First-principles data

We ran r²SCAN on Ag8CrO6 (P63cm, hexagonal) and found that its total magnetic moment per atom is 0.10 μ_B/atom.